First-principles data

## ZnS(001)–GdSi interface
r2SCAN with HSE06 band edges results
remark: this method failed a lab check: a barrier's change between two contacts on one III–V crystal; this method failed a lab check: a barrier's change between two nitrides or other such compounds on Si or Ge; 4f levels left out
electron Schottky barrier: 0.735 eV
hole Schottky barrier: 2.62 eV